First-principles data

1. SnPtSSe3, sheet: DFT-r2SCAN energy of mixing from Pt2SSe3 and Sn2SSe3 as such sheets -5.348 meV/atom